Computed values

compound	symmetry	system	theory	remark	result
cadmium mercury zinc sulfide Cd₂HgZn₂S₅	R3m, rhombohedral	Ga(Zn) defect (site 2 of 2), 1 of 8 replaced	r²SCAN	-	lattice parameter a 4.026 Å; length of lattice vector c 49.91 Å; avg. dopant–NN distance (4 neighbors) 2.411 Å; ΔV/V (per-atom volumes) 1.119 %
RuSeTe	Pmn2₁, orthorhombic	-	optB86b-vdW	doubtful: it includes the strain energy of another functional's geometry	enthalpy of formation -0.33 eV/atom